First-principles data

| crystal | space group | system | theory | minimum Si–Al interatomic distance in charge state 0 [Å] | Si dopant offset from the lattice site at q = 0 [Å] | minimum Si–Al interatomic distance in charge state -1 [Å] | Si dopant offset from the lattice site at q = -1 [Å] |
|---|---|---|---|---|---|---|---|
| ordered AlSb₀.₁₂₅As₀.₈₇₅ | F-43m, no. 216 | Si_Sb, chemically ordered alloy | DD-RSH-CAM | 2.41 | 0.05 | 2.39 | 0.01 |